Simulation summary

compound & symmetry & theory & remark & result \\
\hline
cubic copper titanium telluride (Cu3TiTe4) & P-43m & r²SCAN+rVV10 & - & ε′(633 nm) 17; imaginary dielectric function ε2(633 nm) 7.4 \\
ErNiSn & Pnma & r2SCAN & - & Er 5d contribution to N(EF) in states per eV per Er atom 0.53; Ni 3d contribution to N(EF) in states per eV per Ni atom 0.48; Sn 5s contribution to N(EF) in states per eV per Sn atom 0.020; Sn 5p contribution to N(EF) in states per eV per Sn atom 0.36 \\
monoclinic nickel palladium niobium telluride (NiPdNbTe3) & P2_1/m & r²SCAN+rVV10 & - & 450 nm reflectance 46 %; 550 nm reflectance 45 %; 633 nm reflectance 45 %; 650 nm reflectance 45 % \\
GdAu & Pm-3m & r2SCAN & metallic, and in good metals electrons carry most of the heat & bulk-to-shear modulus ratio 2.83; speed of sound (longitudinal) 3.25 km/s; shear wave velocity 1.59 km/s; vm 1.79 km/s; Debye temperature TD 186 K; minimum lattice contribution to the thermal conductivity 0.43 W/mK \\
orthorhombic LaAsS & Pnma & r2SCAN & - & fraction of incident sunlight absorbed by an opaque specimen 62 %; visible light transmittance of a 10 nm film 38 %; width of the hyperbolic frequency range 0.00 eV; mean imaginary part of the interband dielectric function from 800 to 2500 nm 9.6 \\
Y5Ge4 & Cmce & r2SCAN & - & free-carrier plasma frequency 2.21 eV; Fermi velocity vF (rms) 3.34 ×10⁵ m/s; ρλ 35.8 ×10⁻¹⁶ Ω m²; min. plasma freq. 0.69 eV; maximum Drude plasma frequency 2.71 eV; product of resistivity and electron mean free path along the most favourable axis 23.9 ×10⁻¹⁶ Ω m² \\
trigonal Zr2NH2 & P-3m1 & r2SCAN & - & ρλ along the worst axis 10.5 ×10⁻¹⁶ Ω m² \\
monoclinic Bi2(SeO3)2(SeO4) & C2/c & r2SCAN & - & n(Bi 6s) per atom summed over filled states 1.8; normalized first moment of the occupied Bi 6s projected density of states about the VBM -7.87 eV; n(Bi 6p) per atom summed over filled states 1.3; normalized first moment of the occupied Bi 6p projected density of states about the VBM -3.85 eV; n(Se 4p) per atom summed over filled states 1.8; normalized first moment of the occupied Se 4p projected density of states about the VBM -4.89 eV \\
tetragonal ordered Rb0.5K0.5LiSe & P4mm & r²SCAN+rVV10 & - & volume per atom 25 Å3/atom \\
tetragonal NiCoTeO6 & P4_2nm & HSE06 & - & calculated minimum direct band gap 0.94 eV; calculated fundamental gap including spin–orbit effects 0.75 eV \\
K2CdSiO4 & Pca21 & HSE06 & - & calculated minimum direct band gap 4.49 eV; calculated fundamental gap including spin–orbit effects 4.41 eV \\
CuTa2O6 & P-1 & r2SCAN & - & C45 14.6 GPa; C46 5.1 GPa; C56 13.6 GPa \\
PaSc2Co2 & Immm & r2SCAN & - & DOS at the Fermi level (SOC included) 0.92 per eV per atom \\
La5ScIn6 & Immm & r2SCAN & - & imaginary part of the dielectric constant due to interband transitions at 3 eV 11; imaginary part of the dielectric constant due to interband transitions at 5 eV 6.0 \\
WNi3Pt4 & I4/mmm & r2SCAN & - & ρλ along the worst axis 20.2 ×10⁻¹⁶ Ω m² \\
tetragonal platinum tin germanide (Pt5SnGe) & P4/mmm & r2SCAN & - & avg. Bader charge (Pt) -0.42 e; avg. Bader charge (Sn) 1.27 e; avg. Bader charge (Ge) 0.81 e \\
tetragonal intermetallic Pt12Cu3Al & P4/mmm & r2SCAN & - & unscreened Drude ħω_p 5.21 eV; minimum unscreened plasma energy over polarizations 5.00 eV; lowest-energy plasmon 22.64 eV; LSPR quality factor −ε′/ε″ (λ = 633 nm) 0.80; fraction of incident sunlight absorbed by an opaque specimen 25 %; visible light transmittance of a 10 nm film 20 % \\
MoPd3Pt4 & I4/mmm & r2SCAN & - & spontaneous magnetization 0.046 T; spin polarization ratio at the Fermi level 13 % \\
hexagonal ordered CaAuAs0.5P0.5 & P-6m2 & r2SCAN & - & As quadrupolar coupling magnitude 96.7 MHz; highest NQR transition frequency for As 48.3 MHz; Vzz(P) -7.15 ×10²¹ V/m²; P quadrupolar asymmetry parameter ηQ 0.00 \\
tetragonal intermetallic Hf2MnPd9 & P4/mmm & r2SCAN & - & free-carrier plasma frequency 3.81 eV; Fermi velocity vF (rms) 5.38 ×10⁵ m/s; ρλ 21.1 ×10⁻¹⁶ Ω m²; min. plasma freq. 2.77 eV; maximum Drude plasma frequency 4.23 eV; product of resistivity and electron mean free path along the most favourable axis 17.6 ×10⁻¹⁶ Ω m² \\
LaAgGa2 & Cmcm & r2SCAN & - & La 5d contribution to N(EF) in states per eV per La atom 0.76; La 4f contribution to N(EF) in states per eV per La atom 0.082; Ag 4d contribution to N(EF) in states per eV per Ag atom 0.090; Ga 4s contribution to N(EF) in states per eV per Ga atom 0.035; Ga 4p contribution to N(EF) in states per eV per Ga atom 0.36 \\
SrThCu2Ge2 & P-3m1 & r2SCAN & - & volume per atom 22 Å3/atom \\
monoclinic intermetallic Y2Rh2Al3 & C2/m & r2SCAN & - & avg. Bader charge (Y) 1.62 e; avg. Bader charge (Rh) -3.17 e; avg. Bader charge (Al) 1.03 e \\
monoclinic potassium lithium titanium sulfide (KLiTiS3) & C2/c & r2SCAN & - & avg. Bader charge (K) 0.84 e; avg. Bader charge (Li) 0.90 e; avg. Bader charge (Ti) 1.84 e; avg. Bader charge (S) -1.19 e \\